[vdW-DF3-opt2] Sb4AsTe7 in P-3m1, No. 164: magnetic moment per atom = 0.00 μ_B/atom
[r2SCAN+rVV10] stannite Cu2CdSiTe4 in I-42m, No. 121: atomic volume = 27.6 Å³ per atom
[a fit to the RPA's screening (on r2SCAN's bands)] Ag2BeGeSe4 in I-4: range-separation parameter μ = 1.23 Å⁻¹
[r2SCAN] Zr2ON2 in Ibca, No. 73: ΔE_f = -2.39 eV atom⁻¹